Simulation summary

Ca2Pd3Al in R-3m by DFT (r2SCAN) => small-sphere absorption in water over the 400–700 nm range 27 μm²/μm³, small-sphere absorption in water over the 700–1350 nm range 3.7 μm²/μm³
AuZn in I41/amd by DFT (r2SCAN) => small-sphere absorption in water over the 400–700 nm range 13 μm²/μm³, small-sphere absorption in water over the 700–1350 nm range 3.0 μm²/μm³